First-principles data

Crystal, Symmetry, System, Functional, Remark, Result
RhAgCaH6, F-43m, "manganese-for-rhodium substitution (MnRh), 1 of 4 replaced", DFT (r2SCAN), "doubtful: differences from other cells or methods may come from unequal k-meshes, smearings or other settings", largest local spin magnetic moment μ_spin 1.751 μB
Al3Zn2, P-3m1, "neutral zinc on the aluminum site (ZnAl) (next to 6 Al and 6 Zn), in the aluminum-rich limit, using a cell of 35 atoms", DFT (LDA), doubtful: it includes the strain energy of another functional's geometry, defect formation energy -0.02 eV
AgTi3Te6, R-3, -, PET-OMat-S (machine-learned potential), doubtful: it relaxed to a cell whose proportions differ from the given one's by over 8%, heat of formation -0.61 eV per atom
CuNb2CS2, P3m1, "(11-20) face, 6.6 Å slab", DFT-PBEsol, -, E_surf 1.53 J m-2